Calculated properties

Within rVV10, triclinic Pt₂S₂ClF₃ (P1) (remark: doubtful) is found to have a hole effective mass (harmonic mean over directions) of 3.340 m0.
B2 AlPd was studied in DFT-LDA, where its atomic volume equals 13.7 Å3/atom.